compound & symmetry & system & method & result \\
\hline
2H-WSe2 & P63/mmc & Re on W's site, 2H polytype, at the measured lattice, charge -1, atom: Se with 2 W at 2.52 to 2.56 Å and 1 Re at 2.55 Å, 2.5 Å from the defect & r2SCAN & ground-state partial charge on selenium from Bader analysis -0.50 e; change in Se Bader charge relative to the perfect crystal 0.04 e \\
zinc-blende ZnSe & F-43m & Pb on Zn's site, charge +2, atom: Se with 3 Zn at 2.53 Å and 1 Pb at 2.66 Å, 2.7 Å from the defect & r2SCAN & ground-state partial charge on selenium from Bader analysis -0.66 e \\